Calculated properties

Y3Pd2 [R-3] | DFT (PBEsol) | electron-phonon resistivity at 300 K: 212.0 μΩ-cm
O5 Sc2 Ti1 [Cmc21, orthorhombic] | derived from AMSET without the carriers' screening of phonons (r2SCAN's bands fitted to HSE06's, with spin-orbit coupling), and from the phonons' Boltzmann equation (r2SCAN+U) | ZT_max (p-type, T = 900 K, κ_ph scaled from 300 K): 0.081
In4 Li1 Zr3 [I4/mmm, tetragonal] | r2SCAN+rVV10 | density ρ: 7.26 g/cm³ | energy above the convex hull of competing phases: 17 meV atom⁻¹ | cohesive energy of the solid: 4.18 eV per atom | total DOS at the Fermi energy: 0.48 per eV per atom
O8 Ta2 Zn3 [C2/c, monoclinic] | Boltzmann equation in r2SCAN | relative coherence contribution to the lattice thermal conductivity at 300 K (BTE, r2SCAN): 6.97 % | κ_L,max/κ_L,min at 300 K (r2SCAN, BTE): 1.29 | smallest principal value of the lattice thermal conductivity tensor at 300 K calculated with the r²SCAN functional: 4.99 W m⁻¹ K⁻¹ | ⟨Γ/ω⟩ (phonon BTE, r2SCAN, 300 K): 2.10 % | average lattice thermal conductivity at 300 K from the Boltzmann transport equation with r2SCAN: 5.61 W m⁻¹ K⁻¹
Ir1 Pt1 Te3 [R-3m, rhombohedral] | vdW-DF3-opt2 | calculated E_g: 0.00 eV
C5 Ti8 [R-3m, rhombohedral] | DFT (r2SCAN) | intrinsic (phonon-limited) resistivity along the easy transport direction at 300 K: 40.80 μΩ-cm
Cd1 Ga1 S1 Sb1 [Pmn21, orthorhombic], temperature: 300, mass of: S, mass: 101.3 | Boltzmann equation in r2SCAN+rVV10, with S's mass set to 101.3 | relative coherence contribution to the lattice thermal conductivity at 300 K (BTE, r2SCAN, one element's mass changed): 0.90 % | four-phonon contribution to the total scattering rate of heat-carrying phonons at 300 K with one element's mass modified (BTE, r2SCAN): 16.8 % | mean free path above which phonons carry half of the heat at 300 K (Boltzmann transport equation, r²SCAN, altered mass for one element): 121.6 nm | κ_L along a at 300 K (BTE, r2SCAN, one element's mass modified): 8.01 W m⁻¹ K⁻¹ | b-direction κ_ph at 300 K from the Peierls–Boltzmann equation at the r²SCAN level, with one element assigned a different atomic mass: 6.09 W m⁻¹ K⁻¹ | c-axis lattice thermal conductivity at 300 K from the Boltzmann transport equation in r2SCAN with the atomic mass of one element altered: 6.89 W m⁻¹ K⁻¹
WF6 (tungsten hexafluoride) [Pnma, orthorhombic], (120)-oriented surface | r2SCAN+rVV10 | surface energy: 0.14 J/m^2